Computed values

Q: What does r²SCAN+U give for Ba4SrMo3O12 (space group Immm)?
A: The magnetization M is 0.0 μB/atom.

Q: What does r2SCAN give for Ag2Au4In3 (space group C2/m)?
A: The theoretical E_gap is 0.0 eV.

Task: estimate the r2SCAN result for Ag2AuGa (space group Pnma).
Answer: E_f -0.1 eV per atom

Task: estimate the r2SCAN result for ordered In0.5Ga0.5F2 (space group C2/c).
Answer: average electron effective mass 0.54 m_e